Calculated properties

## GaAs (F-43m) with Hg on 1.56% of the Ga sites (3.4×10²⁰ cm⁻³), periodic array of neutral dopants, at the undoped r2SCAN lattice, no spin-orbit coupling
r²SCAN results
remark: not checked against measurements
number of free holes per dopant: 1

## InP (F-43m) with Hg on 6.25% of the In sites (1.2×10²¹ cm⁻³), periodic array of neutral dopants, at the undoped r2SCAN+rVV10 lattice, no spin-orbit coupling
LAK on r2SCAN geometries results
remark: not checked against measurements
number of free holes per dopant: 1

## Cd-substituted InSb (F-43m, 3.12% Cd occupancy on the In site, 4.5×10²⁰ cm⁻³), ordered doping with neutral centers, lattice parameters constrained to undoped r2SCAN+rVV10 values, excluding spin-orbit coupling
LAK on r2SCAN geometries results
remark: not checked against measurements
number of free holes per dopant: 1